Simulation summary

rhombohedral KLi₂AsBr₆ (R3̄); PET-OMat-S (machine-learned potential) (remark: without LO-TO splitting); highest zone-center phonon: 273 cm⁻¹
orthorhombic AlBN₂ (Pmn2₁), at a pressure of 12 GPa; r²SCAN (remark: without LO-TO splitting); highest zone-center phonon: 1037 cm⁻¹
Zr3HfN2 (Amm2); GGA-PBEsol (remark: without LO-TO splitting); highest zone-center phonon: 559 cm⁻¹
InAl3P2As2 (Cm); r²SCAN (remark: without LO-TO splitting); highest zone-center phonon: 426 cm⁻¹
tetragonal Ga₂AlP₂As (I4̄m2), at a pressure of 2 GPa; r²SCAN (remark: without LO-TO splitting); highest zone-center phonon: 449 cm⁻¹
CaGeO₃ perovskite (Pnma), uniaxial strain ∥ [001]: +1%, transverse dimensions constant; r²SCAN+D3(BJ) (remark: without LO-TO splitting); highest zone-center phonon: 795 cm⁻¹
ZrNiAs (P63/mmc); PET-OMat-S (machine-learned potential) (remark: without LO-TO splitting); highest zone-center phonon: 324 cm⁻¹
RbGaH (R-3m); MACE-MPA-0 (machine-learned potential) (remark: doubtful: it relaxed to a cell whose proportions differ from the given one's by over 8%; without LO-TO splitting); highest zone-center phonon: 1299 cm⁻¹